First-principles data

Task: estimate the DFT-HSE06 result for P replacing Si (PSi) in beta-Si3N4 [P63/m, hexagonal] (charge 0, spin 1/2, about C1 symmetry, nucleus: Si with 4 N at 1.73 to 1.79 Å, 2.59 Å from the atom with the most spin) (remark: this charge is never the stable one).
Answer: net spin on the atom (in its Voronoi cell) 0.112 electrons, net p spin on the atom (in its PAW sphere) 0.019 electrons and net d spin on the atom (in its PAW sphere) 0.022 electrons

Task: estimate the LDA on r2SCAN+rVV10 geometries result for a tetragonal P4mm BaTiO3(001) ferroelectric capacitor with Ir(001) electrodes under short-circuit boundary conditions (16 cation planes thick, ending in TiO2 below and BaO above, fcc Ir strained to fit the film, abrupt single-domain model, polarized away from the top interface) (remark: the same calculation in HSE06 missed its lab check; carriers spilled into the film in r2SCAN+rVV10, so barriers and fields reflect a pinned band edge, not the interface).
Answer: electron barrier (interface that the polarization points away from) -0.11 eV, electron barrier (interface that the polarization points toward) -0.25 eV, hole barrier (interface that the polarization points away from) 1.88 eV and hole barrier (interface that the polarization points toward) 2.02 eV